transition-state theory on r2SCAN+rVV10 run on a-Si3N4 slab terminated by NH2 (4.3 nm⁻²) and NH (4.3 nm⁻²), reaction N-H* + Si2H6 → N-SiH2(SiH3)* + H2, 1.16 nm² slab cell, gas phase at 10 Pa (remark: not checked against measurements; its edge-sharing tetrahedra may be unusually reactive; one patch of a glass that a learned potential made; the slab has a lower form) finished: log10 A (s⁻¹) for desorption of the gaseous product at 250 °C = 12.6, log10 k_des (k_des in s⁻¹) for the gaseous product at 250 °C = 12.9